The reaction Zn-O-H* + SiCl4 → Zn-O-SiCl3* + HCl (next cycle's ligand exchange; following O-H* + ZnMe2 → O-ZnMe* + CH4 and then O-ZnMe* + H2O → O-Zn(OH)* + CH4; the grafted Zn is bonded to one O and one OH of the surface) on α-cristobalite SiO<sub>2</sub>(101) with a single-silanol density of 4.9 nm⁻² (1.63 nm² cell) was studied in HSE06-D3(BJ)//r²SCAN+rVV10 (remark: r2SCAN+rVV10 missed its lab check on barriers; a higher saddle may lie on the way; other bonds change too), where its activation barrier from an intermediate equals 1.28 eV, its energy of the activated complex with the isolated reactants taken as zero equals -0.21 eV and its backward barrier from an intermediate equals 1.36 eV.

The ligand transfer F* + SiHCl(CH3)2 → H* + SiFCl(CH3)2, which hands H to a top In atom (originally bonded to 3 O and 3 F) on F-covered bixbyite In<sub>2</sub>O<sub>3</sub>(111) with 3.4 F atoms per nm² (1.78 nm² cell) was studied in ωB97M-V//r²SCAN+rVV10 (remark: r2SCAN+rVV10 missed its lab check on barriers; the reagent may bind far more strongly at the surface's O), where its activation barrier relative to the adsorbed state equals 0.99 eV and its effective barrier including desorption, defined as the largest rise from any state to a later state equals 0.99 eV.

The ligand transfer F* + Sn(acac)2 → acac* + SnF(acac), which hands acac to a top Al atom (originally bonded to 2 O and 2 F) on fluorinated α-Al2O3(0001), with 10.2 F per nm² (1.37 nm² cell) was studied in RPBE//r²SCAN+rVV10 (remark: r2SCAN+rVV10 missed its lab check on barriers; a lower path may exist; the saddle covers only part of the step; the saddle may be that of another motion; the starting site has a lower form), where its activation barrier relative to the adsorbed state equals 0.12 eV, its relative energy of the transition state, with the separated reactants as zero equals 0.64 eV and its reverse activation energy from the adsorbed products equals 1.02 eV.

The reaction H2(g) + CH3* → H* + CH4(g) (exchange with a surface group; the molecule's H atom bonds to the surface group's C atom, and the rest of the molecule stays on the surface) at a surface Ga atom on (110) surface of GaP, otherwise clean (a neighbouring P bears H, 1.25 nm² cell) was studied in HSE06-D3(BJ)//r²SCAN+rVV10 (remark: not checked against measurements; a state may be no true minimum), where its energy barrier relative to the adsorbed reactants equals 1.36 eV and its overall barrier for reaction and desorption, taken as the largest uphill energy difference from any earlier to any later state equals 1.36 eV.

The reaction Br* + H* → HBr(g) (recombinative desorption) at facing atoms of two dimer rows (Ge-Br and Sn-H) on otherwise H-passivated Ge(001)-2×1 surface (2.56 nm² cell) was studied in RPBE//r²SCAN+rVV10 (remark: r2SCAN+rVV10 missed its lab check on barriers; a spin crossing wasn't calculated; a state with two lone dangling bonds may have a lower, spin-polarized form; no saddle was found), where its activation barrier equals 1.73 eV.

Within rev-vdW-DF2//r²SCAN+rVV10, the etch step NF3(g) → 2 F (each on 1 Zr) + F (on 2 Zr) + N (on 1 O), which forms NO, with the surface's Zr-O and Zr-O parted, where the NO is held as a cation (NF3 breaking its N-F bond) on clean (-111) facet of m-ZrO<sub>2</sub> (1.33 nm² cell) (remark: not checked against measurements) is found to have an activation barrier relative to the adsorbed state of 0.17 eV, a relative energy of the transition state, with the separated reactants as zero of -0.16 eV, a reverse barrier of 4.97 eV and an E<sub>a</sub>,overall (largest rise from any state to a later one) of 0.17 eV.

Within RPBE//r²SCAN+rVV10, the reaction N2H4 → NHNH2* + H* (dissociative adsorption) on clean (100) surface of Cu (1.01 nm² cell) (remark: r2SCAN+rVV10 missed its lab check on barriers) is found to have an activation barrier relative to the adsorbed state of 1.17 eV, a ΔE‡ measured from the infinitely separated reactants of 0.97 eV and a reverse barrier of 0.91 eV.

The reaction Si2H6(g) → SiH3* + SiH3* (dissociative adsorption; SiH3 goes to the In atom and SiH3 to the Sb atom) at two bonded surface atoms (bare In and bare Sb) on clean (110) face of InSb (1.80 nm² cell) was studied in HSE06-D3(BJ)//r²SCAN+rVV10 (remark: r2SCAN+rVV10 missed its lab check on barriers), where its activation barrier relative to the adsorbed state equals 1.64 eV, its ΔE‡ measured from the infinitely separated reactants equals 0.90 eV, its reverse barrier equals 1.86 eV and its E<sub>a</sub>,overall (largest energy increase from any state to a later one) equals 1.64 eV.